Computed values

amorphous form of Ga<sub>2</sub>O<sub>3</sub>, Ga atom (bonded to 4 O; 2.76 Å from the defect) at interstitial H (charge -1; as H on metal; nearest metals Ga at 1.6 Å, Ga at 1.8 Å, Ga at 2.8 Å, Ga at 2.9 Å and Ga at 3.0 Å)
functional: HSE06 on r2SCAN geometries
remark: such values missed their lab check; a learned potential made the glass; usually not the lowest form at this charge
quadrupole coupling C_Q of ⁷¹Ga: -25.0 MHz

amorphous Ga-Zn mixed oxide with a molar Ga-to-Zn ratio of 1:1, Ga atom (with a share of the trapped electrons; neighbours O at 1.85, 1.85 and 1.94 Å; nearest metal Ga at 2.46 Å; 1.43 Å from the defect) at an O vacancy with one H 2.2 Å away (charge -1; as H on metal; the missing O was bonded to 2 Ga and 2 Zn; the metals nearest to the vacant site are Ga at 1.4 Å, Ga at 1.6 Å, Zn at 2.1 Å, Zn at 2.6 Å and Zn at 2.7 Å)
functional: DFT (r2SCAN)
remark: such values missed their lab check; a learned potential made the glass; metals trap two of the electrons; the sign means little, as η is near 1
quadrupole coupling C_Q of ⁷¹Ga: 16.2 MHz
field-gradient asymmetry η: 0.84

amorphous Ga-Zn oxide (Ga:Zn = 5:1), Ga atom (bonded to 4 O; 3.52 Å from the defect) at an O vacancy (charge +2; the missing O was bonded to 3 Ga and 1 Zn; nearest metals Zn at 2.3 Å, Ga at 2.4 Å, Ga at 2.5 Å, Ga at 2.6 Å and Ga at 3.2 Å)
functional: DFT (r2SCAN)
remark: such values missed their lab check; a learned potential made the glass; includes a lasting rearrangement of the glass
quadrupole coupling C_Q of ⁷¹Ga: -14.9 MHz
field-gradient asymmetry η: 0.64

amorphous In-Ga mixed oxide with a molar In-to-Ga ratio of 1:2, Ga atom (bonded to 4 O; 3.71 Å from the defect) at an O vacancy (charge 0; the missing O was bonded to 2 In and 1 Ga; nearest metals Ga at 1.5 Å, In at 1.8 Å, In at 2.3 Å, Ga at 3.4 Å and Ga at 3.4 Å)
functional: HSE06 on r2SCAN geometries
remark: such values missed their lab check; a learned potential made the glass
quadrupole coupling C_Q of ⁷¹Ga: 23.1 MHz